Simulation summary

NaCl-type KH, interstitial copper atom (Cu_{i}) | r²SCAN with HSE06 band edges | ε(3+/2+) − E_v: 0.34 eV | E_c − ε(3+/2+): 4.16 eV | ε(2+/1+) − E_v: 0.56 eV | E_c − ε(2+/1+): 3.94 eV | ε(1+/1-) − E_v: 3.82 eV | E_c − ε(1+/1-): 0.68 eV
InGaZnO4 (P2/m), nitrogen replacing oxygen complexed with a missing zinc atom (N_{O}–v_{Zn}), ordered alloy phase | HSE06 hybrid DFT (remark: N_O–v_Zn can rearrange into a lower defect) | metastable ε(1-/2-) − E_v: 1.44 eV | metastable E_c − ε(1-/2-): 1.55 eV
Sc2S3(131) surface (C2/m), terminated by Sc2S3 over Sc2S3 | r2SCAN meta-GGA | surface energy σ: 0.56 J/m^2
monoclinic HfO2 (P21/c), Lu on Hf's site next to Si on Hf's site | r2SCAN meta-GGA (remark: some electrons of Lu_Hf–Si_Hf(-2) may be the host's own) | ε(1-/2-) − E_v: 4.14 eV